DFT results

Task: estimate the DFT-r2SCAN result for tetragonal C5 Cu1 Fe1 N6 O1 [I4mm, no. 107].
Answer: nearest neighbours (O–N) 1.13 Å, nearest neighbours (C–N) 1.15 Å, nearest neighbours (Fe–N) 1.64 Å and nearest neighbours (Cu–N) 1.96 Å